bare Cu(110) surface, surface Cu atom (bonded to H and 7 Cu; 0.1 Å above the adsorbate-free surface's top heavy atom; one of 2 alike) beside the adsorbed product of the step NH3 → NH2* + H* (NH3 dissociates at a bond to H), θ = 0.93 nm⁻²
functional: RPBE ΔSCF on r2SCAN+rVV10 geometries
remark: the product may have lower forms
Cu 2p3/2 core-level binding energy relative to EF (calibrated against one experimental peak): 932.59 eV
Cu 2p3/2 chemical shift referenced to the substrate's own Cu 2p3/2 line: -0.22 eV

bare Cu2O(111), surface Cu atom (bonded to O, and to N of the adsorbate; 0.4 Å below the adsorbate-free surface's top heavy atom) beside reacted SiH3(NiPr2) (split into C6H16NSi (on Cu and O) and H (on Cu)), coverage 0.81 per nm²
functional: HSE06 ΔSCF on r2SCAN+rVV10 geometries
remark: its lab check passed, but had no case like this; another termination may be more stable; the surface is metastable, as it has a lower form; includes a rearrangement of the slab; its calibration, in a metal, may not carry over; other products may be lower; less sure for a transition metal in a compound
Cu 2p3/2 core ionization energy (relative to the vacuum level of the surface with no adsorbate, calibrated using one experimental peak): 938.02 eV